Simulation summary

Formula & Space group & System & Theory & Remark & Substitution energy [eV] \\
\hline
LiNbO3-type NiTiO₃ & - & Sb_Ni, 1 out of 8 & r2SCAN & not the ground state; doubtful: two programs disagree under PBEsol & 2.84 \\
Pt₉In₂Bi & P4/mmm & Sn_Bi, 1 out of 4 & PET-OMat-S (machine-learned potential) & - & -1.36 \\
theta-TaN & P6̄m2 & Cr_Ta, 1 out of 18 & MACE-MPA-0 (machine-learned potential) & - & 1.46 \\
MgSnO₂ & Pmm2 & Ge_Sn (site 1 of 2), 1 out of 6 & HSE06 & doubtful: it includes the strain energy of another functional's geometry & 0.46 \\
LaPdGaAl & R3m & Cd substituting for Ga, 1 in 8 & vdW-DF2 & doubtful: it includes the strain energy of another functional's geometry & 0.77 \\
Pd₇CuAs₂ & I4/mmm & Ge_As, 1 out of 6 & r2SCAN & - & -0.26 \\
Au4Ag & I4/mmm & Li substituting for Ag, 1 in 5 & HSE06 & - & -0.96 \\
full-Heusler MnCo₂Ge & - & Li_Co, 1 out of 16 & MACE-MPA-0 (machine-learned potential) & - & 0.27 \\
Hf₃Ir₅B₂ & P4/mbm & Fe_Ir (4-fold site), 1 out of 20 & r²SCAN+rVV10 & doubtful & 0.60 \\
ZnMoO4 & P2/c & Au substituting for Mo, 1 in 4 & SOGGA11 & doubtful: it includes the strain energy of another functional's geometry & 10.42 \\
IrPTe & Pbca & Sn_P, 1 out of 8 & r2SCAN & - & 1.69 \\
V3Mo8 & C2/m & Cr substituting for V (site 2 of 2), 1 in 9 & r2SCAN & - & 0.86 \\